Compound & Case & Theory & Remark & Result \\
\hline
the reaction ZrCpCl3* + H* → ZrCl3* + CpH* on Al-terminated D023-ZrAl3(110) & - & rev-vdW-DF2 & this method puts whole depositions too far uphill & reaction energy (each species adsorbed separately) 0.69 eV \\
hydrogenated amorphous silicon carbide (SiC:H) with 42% H (modelled as Si40C44H60) & reaction Si-Si + HBr → Si-Br + H-Si of one molecule with one Si-Si bond, at one 2.31 Å bond picked as typical, with the attacked Si bonded to 1 H, 2 C and 1 Si, and the leaving Si to 2 C and 2 Si at angles of 103°, 113° and 114° to the bond & rev-vdW-DF2 on r2SCAN+rVV10 geometries & the same calculation in r2SCAN+rVV10 missed its lab check on reaction energies; the glass is a bond-switching model & reaction energy (from the free gas and the empty glass, negative if favourable) 0.92 eV \\
otherwise clean AlSb(110) & reaction CH3* + H* → CH4(g) (recombinative desorption) at two top atoms that face each other across a trough (Al-CH3 and Sb-H), 1.61 nm² cell & ωB97M-V//r2SCAN+rVV10 & not checked against measurements & reaction energy (to the separated products) -0.44 eV; reaction energy (to the adsorbed products, before desorption) -0.68 eV; desorption energy of the gaseous product 0.24 eV \\
dissociation of adsorbed CHCHCHC into adsorbed CHCHC and CH on the (101) surface of θ-CuAl2, Al/Cu-terminated & - & optB88-vdW//rev-vdW-DF2 & not checked against measurements & reaction energy (each species adsorbed separately) 0.32 eV \\
the reaction EtCpH* → (EtCp)* + H* on Al/Ru-terminated RuAl(110) & EtCpH: 1-ethylcyclopentadiene & RPBE//rev-vdW-DF2 & not checked against measurements & reaction energy (each species adsorbed separately) -0.32 eV \\
Ru(10-10) with 6.5 Cl/nm² on the terrace & etch step *RuO3 + *Cl → RuO3Cl(g) (the Ru is an adatom, and takes Cl from the terrace), surface area of 0.92 nm² per cell & r2SCAN+rVV10 & not checked against measurements; r2SCAN+rVV10's magnetism here may be an artefact; the open-shell product is less sure & reaction energy (to the separated products) 5.70 eV; desorption energy of the gaseous product 6.32 eV; desorption energy of the gaseous product (from its lowest adsorbed form found) 6.58 eV \\
a-ZnSnO3 & reaction Sn-O + HF → Sn-F + H-O of one molecule with one Sn-O bond, attack at Sn with 5 O nearest neighbors, breaking a typical 1.96 Å bond to O, which has 1 Sn and 2 Zn neighbors and bond angles of 110° and 112° with that bond & r2SCAN on r2SCAN+rVV10 geometries & the same calculation in r2SCAN+rVV10 missed its lab check on reaction energies; a learned potential made the glass; other bonds change too; the search is unsure in glasses with a metal; the molecule falls apart with no barrier; the attacked bond doesn't fully break; includes a lasting rearrangement of the glass & reaction energy (from the free gas and the empty glass, negative if favourable) -0.61 eV \\
α-AlF3(01-12) at its sixfold site & ligand transfer F* + TiCl4 → Cl* + TiFCl3, which hands Cl to a top Al atom (originally bonded to 6 F; already with 1 Cl in place of as many F), 1.92 nm² cell & RPBE//r2SCAN+rVV10 & not checked against measurements; the ligand ends on another atom & reaction energy (from the separated reactants to the separated products) 0.16 eV \\
reaction of adsorbed Co(tmeda)(C2H5)Cl with adsorbed H to give adsorbed Co(tmeda)Cl and adsorbed C2H6 on Co(0001) & tmeda: tetramethylethylenediamine & RPBE//rev-vdW-DF2 & this method puts whole depositions too far uphill; a pose with a barely broken bond is lower & reaction energy (each species adsorbed separately) -1.01 eV \\
reaction Hf(CH3O)(MeCp)2N* → Hf(CH3O)(MeCp)2* + N* on Hf/N-terminated HfN(100) & - & RPBE//rev-vdW-DF2 & this method puts whole depositions too far uphill & reaction energy (each species adsorbed separately) 2.59 eV \\
a-Ga2O3 & reaction Ga-O + HF → Ga-F + H-O of one molecule with one Ga-O bond, representative scissile bond of 1.84 Å, attacked Ga center 5-fold coordinated by O, departing O 3-fold by Ga, angled 99° and 129° from that bond & PBE0-D3(BJ) on r2SCAN+rVV10 geometries & the same calculation in r2SCAN+rVV10 missed its lab check on reaction energies; a learned potential made the glass; other bonds change too; the search is unsure in glasses with a metal; the attacked bond doesn't fully break & reaction energy (from the free gas and the empty glass, negative if favourable) -0.38 eV \\
reaction iPr-amd* → CH3CH(CH2)NC(CH3)NCH(CH3)CH3* + H* on Ni/Si-terminated NiSi(010) (axes b < a < c) & iPr-amd: N,N'-diisopropylacetamidinate & rev-vdW-DF2 & not checked against measurements & reaction energy (each species adsorbed separately) -0.49 eV \\
elementary reaction Ti(CH3)Cl3(ads) + SiCl3(ads) → Ti(CH3)Cl2(ads) + SiCl4(ads) on the Si-terminated (021) surface of C49-TiSi2 in the a < c < b setting & - & RPBE//rev-vdW-DF2 & this method puts whole depositions too far uphill; an adsorbed state has a lower form, perhaps behind a barrier; the surface itself rearranges & reaction energy (each species adsorbed separately) 0.15 eV \\
MoP(PF3)* → Mo(PF3)* + P* on the Mo/N-terminated β-Mo2N(001) surface & - & r2SCAN+rVV10//rev-vdW-DF2 & this method puts whole depositions too far uphill & reaction energy (each species adsorbed separately) 0.26 eV \\
cleavage of hydrogen from surface-bound AlH2I, with AlHI and H both staying adsorbed, on NiAl(100) terminated by aluminum & - & optB88-vdW//rev-vdW-DF2 & this method puts whole depositions too far uphill & reaction energy (each species adsorbed separately) -0.13 eV \\
bare Re(0001) surface & reaction ZnEt2 → ZnEt* + Et* (dissociative adsorption), A = 1.05 nm² per surface cell & RPBE//r2SCAN+rVV10 & not checked against measurements & reaction energy (from the separated reactants to the product) -0.81 eV; reaction energy (from the separated reactants to the product, at the best site found) -1.08 eV \\
the reaction NH2NH* → NHNH* + H* on Pt(111) & - & rev-vdW-DF2 & not checked against measurements & reaction energy (each species adsorbed separately) 0.38 eV \\
the reaction NH3* → NH2* + H* on Rh(211) precovered with 5.6 Cl per nm² & 1.07 nm² cell & RPBE//rev-vdW-DF2 & not checked against measurements & reaction energy (each species adsorbed separately) 0.82 eV \\
amorphous SnO2 & reaction Sn-O + HCl → Sn-Cl + H-O of one molecule with one Sn-O bond, at one 2.05 Å bond picked for a low transition state, with the attacked Sn bonded to 5 O, and the leaving O to 3 Sn at angles of 106° and 126° to the bond & rev-vdW-DF2 on r2SCAN+rVV10 geometries & the same calculation in r2SCAN+rVV10 missed its lab check on reaction energies; a learned potential made the glass; other bonds change too; the search is unsure in glasses with a metal; the molecule falls apart with no barrier; the attacked bond doesn't fully break & reaction energy (from the free gas and the empty glass, negative if favourable) 0.66 eV \\
SiO2(101) surface in the α-cristobalite phase with a silanol number of 4.9 OH/nm² (single silanols) & etch step (*O)2TiF2 + HF(g) + H2O(g) → (*O)TiF3 + *OH + H2O(g) (HF breaking the Ti-O back bond, with H2O as the proton's relay; once the site has reacted with 1 HF; Ti in place of the reacting Si atom; the site also has a dative bond to *OH), simulation cell of 1.63 nm² & rev-vdW-DF2//r2SCAN+rVV10 & not checked against measurements; the path runs on past a lower adduct & reaction energy (from the separated reactants to the separated products) -0.39 eV; reaction energy (from the separated reactants to the adsorbed products, before desorption) -0.83 eV; desorption energy of the gaseous product 0.45 eV \\
(2×1)-reconstructed Ge(100) surface with each dimer atom capped by a single H & etch step (*Ge)2(*GeH)GeH + Br(g) → (*Ge)2(*GeH)Ge• + HBr(g) (Br• taking H), simulation cell of 1.28 nm² & rev-vdW-DF2//r2SCAN+rVV10 & not checked against measurements; the path is probably at a poor site; without the halogen atom's spin-orbit coupling & reaction energy (from the separated reactants to the separated products) -0.92 eV; reaction energy (from the separated reactants to the adsorbed products, before desorption) -1.21 eV \\
reaction Rh(CH2CHCH2)(CO)* → Rh(CH2CHCH2)* + CO* on Si-terminated MnP-type RhSi(011) (axes b < a < c) precovered with 6.3 Cl per nm² & in-plane cell area 1.58 nm² & RPBE//rev-vdW-DF2 & this method puts whole depositions too far uphill & reaction energy (each species adsorbed separately) -0.23 eV \\
reaction Al(N(CH3)2)2(iPr-amd)* → Al(N(CH3)2)2* + iPr-amd* on Al/Cu-terminated η2-CuAl(001) (axes b < c < a) & iPr-amd: N,N'-diisopropylacetamidinate & optB88-vdW//rev-vdW-DF2 & this method puts whole depositions too far uphill & reaction energy (each species adsorbed separately) -0.76 eV \\
the reaction cyclo[C(CH2CH3)(SiI3)CHCHCHCH]* → (EtCp)* + SiI3* on Co/Si-terminated CoSi2(110) & - & r2SCAN+rVV10//rev-vdW-DF2 & not checked against measurements & reaction energy (each species adsorbed separately) -1.95 eV \\
the reaction CCCHO* → HCO* + C2* on Ir(100) & - & r2SCAN+rVV10//rev-vdW-DF2 & not checked against measurements & reaction energy (each species adsorbed separately) 0.11 eV \\
β-Si3N4(0001) surface with 6.0 Cl atoms and 6.0 NH groups per nm² & etch step (*N)2(*NH)SiCl + H2O(g) → (*N)2SiCl(OH)···*NH2 (H2O adding across the Si-N back bond (to *NH)), simulation cell of 1.50 nm² & HSE06-D3(BJ)//r2SCAN+rVV10 with a ωB97M-V cluster correction & not checked against measurements; other bonds change too; the product isn't quite the equation's & reaction energy (from the separated reactants to the product) 0.12 eV \\
InF3(01-12) & ligand transfer F* + AlCl(CH3)2 → CH3* + AlFCl(CH3), which hands CH3 to a top In atom (originally bonded to 6 F; already with 1 CH3 in place of as many F), 1.17 nm² cell & ωB97M-V//r2SCAN+rVV10 & not checked against measurements; other bonds change too & reaction energy (from the separated reactants to the separated products) -0.10 eV; reaction energy (from the separated reactants to the adsorbed products, before desorption) -2.13 eV; desorption energy of the gaseous product 2.02 eV \\
Si(111) terminated with one Cl per outermost Si atom & etch step Cl(g) → Cl (on the site's own Si), with the surface's Si-Si and Si-Si (the named bond) parted, and Si-Cl formed (the first reaction of Cl• near the Si-Si back bond of (*Si)2SiCl2; once the site has reacted with 1 Cl2), surface area of 1.15 nm² per cell & rev-vdW-DF2//r2SCAN+rVV10 & not checked against measurements; an adsorbed atom starts beneath the surface; includes the strain of a crowded layer; its electronic state is in doubt; without the halogen atom's spin-orbit coupling & reaction energy (from the separated reactants to the product) -2.65 eV \\
a-SrTiO3 & reaction Sr-O + HF → Sr-F + H-O of one molecule with one Sr-O bond, at a representative 2.66 Å Sr–O bond, with the attacked Sr coordinated by 6 O, and the leaving O by 1 Ti and 3 Sr at 96°, 98° and 107° to that bond & rev-vdW-DF2 on r2SCAN+rVV10 geometries & the same calculation in r2SCAN+rVV10 missed its lab check on reaction energies; a learned potential made the glass; other bonds change too; the search is unsure in glasses with a metal; the molecule falls apart with no barrier & reaction energy (from the free gas and the empty glass, negative if favourable) -0.82 eV \\
hydroxylated monoclinic HfO2(-111), with 2.3 terminal OH and 2.3 bridging OH per nm² & reaction W(CO)6 → W(CO)5* + CO (neutral ligand's displacement), 1.31 nm² cell & rev-vdW-DF2//r2SCAN+rVV10 & not checked against measurements & reaction energy (from the separated reactants to the separated products) 0.30 eV; reaction energy (from the separated reactants to the adsorbed products, before desorption) -0.03 eV; desorption energy of the gaseous product 0.34 eV \\
SiH2Cl2* dissociating into SiH2Cl* and Cl* on Ru/Si-terminated RuSi (CsCl type) (110) precovered with 16.5 Ru per square nanometre & in-plane cell area 0.97 nm² & optB88-vdW//rev-vdW-DF2 & not checked against measurements; the program warned about an electronic state; an adsorbed state may be short-lived; it may split as it lands; the surface itself rearranges & reaction energy (each species adsorbed separately) -2.11 eV \\
amorphous SiOₓ with x = 1.75 (modelled as Si40O70) & reaction Si-O + H2 → Si-H + H-O of one molecule with one Si-O bond, at one 1.61 Å bond picked as typical, with the attacked Si bonded to 4 O, and the leaving O to 2 Si at an angle of 123° to the bond & rev-vdW-DF2 on r2SCAN+rVV10 geometries & the same calculation in r2SCAN+rVV10 missed its lab check on reaction energies; the glass is a bond-switching model & reaction energy (from the free gas and the empty glass, negative if favourable) 1.81 eV \\